Calculated properties

## InAlP2 (P-4m2) with Ge on 12.5% of the In sites (1.4×10²¹ cm⁻³), ordered alloy, periodic array of neutral dopants, at the undoped r2SCAN lattice, no spin-orbit coupling
TASK on r2SCAN geometries results
remark: not checked against measurements; a negative gap means that bands overlap
calculated eigenvalue gap between occupied and empty bands of the doped system on the k-mesh used: -0.180 eV